Calculated properties

r²SCAN+rVV10 predicts that a substrate-free ZrO2 film with a thickness of 6 cation layers, cut parallel to the (100) plane of the polar Pca21 crystal (polar axis c, with 1 × (O added as a peroxide) on each face per 26 Å² cell) (remark: not checked against measurements; it may have no barrier to the lower form; only metastable) has a ⟨d_bond⟩ in cation layer 1 from the surface (both faces averaged) of 2.110 Å, a ⟨d_bond⟩ in cation layer 2 from the surface (both faces averaged) of 2.128 Å and a ⟨d_bond⟩ in cation layer 3 from the surface (both faces averaged) of 2.135 Å.

r²SCAN+rVV10 predicts that the 6-cation-layer brookite TiO2(001) slab in vacuum (indexed on a 9.2 × 5.4 × 5.1 Å cell, with 2 × (O replaced by NH) on each face per 50 Å² cell) (remark: not checked against measurements) has a ⟨d_bond⟩ in cation layer 1 from the surface (both faces averaged) of 1.914 Å, a ⟨d_bond⟩ in cation layer 2 from the surface (both faces averaged) of 1.936 Å and a ⟨d_bond⟩ in cation layer 3 from the surface (both faces averaged) of 1.940 Å.

r²SCAN+rVV10 gives a free-standing (011) film of 10 cation layers cut from monoclinic (P21/c) Hf0.5Zr0.5O2 (Hf and Zr in alternate planes, bare) (remark: not checked against measurements) a ⟨d_bond⟩ in cation layer 1 from the surface (both faces averaged) of 2.070 Å, a ⟨d_bond⟩ in cation layer 2 from the surface (both faces averaged) of 2.128 Å, a ⟨d_bond⟩ in cation layer 3 from the surface (both faces averaged) of 2.131 Å, a ⟨d_bond⟩ in cation layer 4 from the surface (both faces averaged) of 2.136 Å and a ⟨d_bond⟩ in cation layer 5 from the surface (both faces averaged) of 2.134 Å.

r²SCAN+rVV10 predicts that a vacuum-separated HfO2 (-111) slab containing 5 cation layers and constructed from the monoclinic structure (space group P21/c) (in-plane lattice relaxed, with areas as cut, bare) (remark: not checked against measurements) has a ⟨d_bond⟩ in cation layer 1 from the surface (both faces averaged) of 2.100 Å, a ⟨d_bond⟩ in cation layer 2 from the surface (both faces averaged) of 2.119 Å and a ⟨d_bond⟩ in cation layer 3 from the surface (both faces averaged) of 2.119 Å.

r²SCAN+rVV10 gives a free-standing (01-12) film of 8 cation layers cut from α (corundum, R-3c) Ga2O3 (indexed on a 5.0 × 5.0 × 13.4 Å cell, with 3 H2O taken up on each face per 27 Å² cell) (remark: not checked against measurements) a ⟨d_bond⟩ in cation layer 1 from the surface (both faces averaged) of 1.976 Å, a ⟨d_bond⟩ in cation layer 2 from the surface (both faces averaged) of 1.981 Å, a ⟨d_bond⟩ in cation layer 3 from the surface (both faces averaged) of 1.984 Å and a ⟨d_bond⟩ in cation layer 4 from the surface (both faces averaged) of 1.983 Å.

r²SCAN+rVV10 predicts that a free-standing α-Al2O3(10-10) slab (corundum, R-3c) with 12 cation layers (indexed on a 4.8 × 4.8 × 13.0 Å cell, with 3 H2O taken up on each face per 62 Å² cell) (remark: not checked against measurements) has a ⟨d_bond⟩ in cation layer 1 from the surface (both faces averaged) of 1.858 Å, a ⟨d_bond⟩ in cation layer 2 from the surface (both faces averaged) of 1.887 Å, a ⟨d_bond⟩ in cation layer 3 from the surface (both faces averaged) of 1.893 Å, a ⟨d_bond⟩ in cation layer 4 from the surface (both faces averaged) of 1.901 Å, a ⟨d_bond⟩ in cation layer 5 from the surface (both faces averaged) of 1.899 Å and a ⟨d_bond⟩ in cation layer 6 from the surface (both faces averaged) of 1.898 Å.

r²SCAN+rVV10 gives an unsupported 5-cation-layer slab model of the rutile (P42/mnm) SnO2 (110) surface (bare) (remark: not checked against measurements) a ⟨d_bond⟩ in cation layer 1 from the surface (both faces averaged) of 2.050 Å, a ⟨d_bond⟩ in cation layer 2 from the surface (both faces averaged) of 2.061 Å and a ⟨d_bond⟩ in cation layer 3 from the surface (both faces averaged) of 2.061 Å.

r²SCAN+rVV10 predicts that a freestanding (0001)-oriented film of wurtzite AlN (P63mc, 10 cation layers thick) (2×2 cell, with 1 × (N³⁻ added on the positive face and N³⁻ taken off on the negative face) per 33 Å² cell) (remark: not checked against measurements) has a bond length averaged over cation layer 1 counting inward from the face toward which the polarization points of 1.898 Å, a bond length averaged over cation layer 2 counting inward from the face toward which the polarization points of 1.890 Å, a bond length averaged over cation layer 3 counting inward from the face toward which the polarization points of 1.887 Å, a bond length averaged over cation layer 4 counting inward from the face toward which the polarization points of 1.887 Å, a bond length averaged over cation layer 5 counting inward from the face toward which the polarization points of 1.887 Å and a bond length averaged over cation layer 6 counting inward from the face toward which the polarization points of 1.887 Å.

r²SCAN+rVV10 gives a freestanding (110)-oriented film of rocksalt MgO (Fm-3m, 10 cation layers thick) (2×2 cell, with 2 × (O replaced by NH) on each face per 50 Å² cell) (remark: not checked against measurements; sensitive to the arrangement of H) an avg. bond length (cation layer no. 1 from the higher-vacuum-level surface) of 2.047 Å, an avg. bond length (cation layer no. 2 from the higher-vacuum-level surface) of 2.101 Å, an avg. bond length (cation layer no. 3 from the higher-vacuum-level surface) of 2.094 Å, an avg. bond length (cation layer no. 4 from the higher-vacuum-level surface) of 2.093 Å, an avg. bond length (cation layer no. 5 from the higher-vacuum-level surface) of 2.093 Å and an avg. bond length (cation layer no. 6 from the higher-vacuum-level surface) of 2.093 Å.